Calculated properties

AlN, Ge_Al–C_N, charge -1, spin 1/2, about Cs symmetry, nucleus: Al with 4 N at 1.87 to 1.91 Å, 2.95 Å from the atom with the most spin, mean of 2 alike; DD-PBE0 on HSE06 geometries (remark: this charge is never the stable one; the isotropic part lacks core polarization); ²⁷Al Fermi contact coupling A_iso: -9.91 MHz; axial part b of the aluminum-27 hyperfine interaction (A∥ = A_iso + 2b): 1.60 MHz
bare RuO2(110), etch step NF3(g) → F (on 1 Ru) + NF2 (on 1 Ru) (NF3 breaking its N-F bond), 1.18 nm² cell; transition-state theory on r2SCAN+rVV10 (remark: not checked against measurements; r2SCAN+rVV10's magnetism here may be an artefact); log10 of the pseudo-first-order rate constant in s⁻¹ per free site, from the gas at 1 Torr and 600 °C: 4.3; base-10 logarithm of the forward rate constant in s⁻¹ at 25 °C, with the adsorbed state as the initial state: 9.3; base-10 logarithm of the forward rate constant in s⁻¹ at 250 °C, with the adsorbed state as the initial state: 10.7; base-10 logarithm of the forward rate constant in s⁻¹ at 600 °C, with the adsorbed state as the initial state: 11.5